Calculated properties

bare TiN(100) slab, reaction [C6H13S]* + Ru(EtCp)2 → EtCp* + [C6H13S]Ru(EtCp) (Ru(EtCp)2 = bis(ethylcyclopentadienyl)ruthenium) at a full inhibitor layer of hexanethiol (bound by HexSH → C6H13S* + ½ H2; 5.6 per nm²), less one molecule per cell,, 1.78 nm² supercell, gas pressure 10 Pa
functional: transition-state theory on rev-vdW-DF2//r²SCAN+rVV10
remark: not checked against measurements; from a constrained structure, not a true saddle; with estimated vibrations
log10 of the rate constant of the reaction from the adsorbed state in s⁻¹ (250 °C): -44.7

Hf₀.₅Zr₀.₅O₂ (polar orthorhombic Pca2₁) doped with Sr on 3.12% of the cation sublattice and charge-balanced by vacancies on 1.56% of O sites, (111) thin film under +3% epitaxial strain, equal biaxial, one Zr₁₆Hf₁₅SrO₆₃ SQS supercell, single-domain, Cartesian 1 along the longest lattice vector of the polar cell, 3 along +P with fluorite as the zero of polarization
functional: r²SCAN
remark: not checked against measurements; functionals disagree widely
piezoelectric constant e33: -1.94 C/m²